According to DD-PBE0 on HSE06 geometries, Mg_{Si}-Si_{C} in 4H-SiC (space group P63mc, hexagonal) (4H polytype, charge +3, spin 1/2, on the quasi-cubic site of C and the quasi-cubic site of Si, about Cs symmetry, nucleus: Si with 4 C at 1.82 to 1.97 Å, 1 Mg at 2.39 Å and 3 Si at 2.45 to 2.49 Å, part of the defect, 4.29 Å from the atom with the most spin) (remark: the isotropic part lacks core polarization) has a ²⁹Si a_iso of 3.09 MHz and an anisotropic HF interaction constant b for ²⁹Si (defined by A∥ = a + 2b) of 0.23 MHz.

At the PBEsol on HSE06 geometries level, Bi_{Si}-Zn_{Si} in Si-I (charge 0, spin 1/2, about Cs symmetry, nucleus: Si with 4 Si at 2.36 Å, 3.75 Å from the atom with the most spin, mean of 2 alike) (remark: probably depends on the cell's size; the isotropic part lacks core polarization) shows a ²⁹Si a_iso of -7.12 MHz and an anisotropic HF interaction constant b for ²⁹Si (defined by A∥ = a + 2b) of -3.28 MHz.

According to HSE06, Hf_{Si}-Vac_{N} in beta-Si3N4 (charge -2, spin 1/2, on the N site with 3 Si at a mean 1.74 Å, about Cs symmetry, nucleus: Si with 4 N at 1.68 to 1.76 Å, 3.06 Å from the atom with the most spin) (remark: the isotropic part lacks core polarization) has a ²⁹Si a_iso of -7.04 MHz and an anisotropic HF interaction constant b for ²⁹Si (defined by A∥ = a + 2b) of -2.76 MHz.

According to r2SCAN on HSE06 geometries, Ga on Si's site next to interstitial Na in α-quartz SiO2 (space group P3221) (charge +1, spin 1/2, about C1 symmetry, nucleus: Si with 4 O at 1.59 to 1.70 Å, 1.7 Å from the atom with the most spin) (remark: HSE06, which gave the structure, may spread the hole too far; the isotropic part lacks core polarization) has a ²⁹Si a_iso of 29.4 MHz and an anisotropic HF interaction constant b for ²⁹Si (defined by A∥ = a + 2b) of -0.44 MHz.

According to DD-PBE0 on HSE06 geometries, the Ir_{Si} defect in zinc blende Si0.5Ge0.5 (space group F-43m, cubic) (an ordered alloy, charge 0, spin 1/2, about C3v symmetry, nucleus: Si with 4 Ge at 2.40 Å, 6.9 Å from the atom with the most spin, mean of 3 alike) (remark: the isotropic part lacks core polarization) has a ²⁹Si a_iso of -3.33 MHz and an anisotropic HF interaction constant b for ²⁹Si (defined by A∥ = a + 2b) of -0.47 MHz.

According to HSE06, Al_{Si}-Ti_{Hf} in HfSiO4 (space group I41/amd, tetragonal) (charge +2, spin 3/2, about C1 symmetry, nucleus: Si with 4 O at 1.60 to 1.66 Å, 3.52 Å from the atom with the most spin) (remark: the isotropic part lacks core polarization) has a ²⁹Si a_iso of 12.3 MHz and an anisotropic HF interaction constant b for ²⁹Si (defined by A∥ = a + 2b) of -0.25 MHz.

At the r2SCAN on HSE06 geometries level, Ga on Al's site next to Si on Al's site in theta-Al2O3 (space group C2/m) (charge 0, spin 1/2, on the Al site with 4 O at a mean 1.77 Å and the Al site with 4 O at a mean 1.77 Å, about C1 symmetry, nucleus: Si with 4 O at 1.66 to 1.72 Å, part of the defect and with the most spin) (remark: this charge is never the stable one; the isotropic part lacks core polarization) shows a ²⁹Si a_iso of -351 MHz and an anisotropic HF interaction constant b for ²⁹Si (defined by A∥ = a + 2b) of -23.7 MHz.